Simulation summary

transition-state theory on HSE06-D3(BJ)//r2SCAN+rVV10 gives the reaction C-H* + RuO4 → C-(RuO4·H)* at a full inhibitor layer of 1,3-dimethylimidazol-2-ylidene (bound by IMe + H* → C5H9N2*; 0.7 per nm²) on methylated amorphous SiO2 with 2.8 Si-CH3/nm² and 1.4 OH/nm² (model of SiOCH) (lateral cell area 1.45 nm², under 10 Pa of gas) (remark: not checked against measurements; an unconfirmed saddle; one patch of a glass that a learned potential made; the slab may have a lower form; with estimated vibrations) a log10 of the rate constant from the adsorbed state in s⁻¹ at 250 °C of 1.9.